Simulation summary

According to r²SCAN+rVV10, NbCoTe₂ [P2₁/c] has a lead of the best altermagnetic order over the best other of 3.0 meV per magnetic atom, a mean altermagnetic splitting of 0.048 eV, a largest altermagnetic splitting of 0.29 eV and a spin polarisation of a current along its best direction of 6 %.
According to r²SCAN+U, PbNiO3 [R3c] has a lead of the best altermagnetic order over the best other of 12.8 meV per magnetic atom, a mean altermagnetic splitting of 0.035 eV and a largest altermagnetic splitting of 0.20 eV.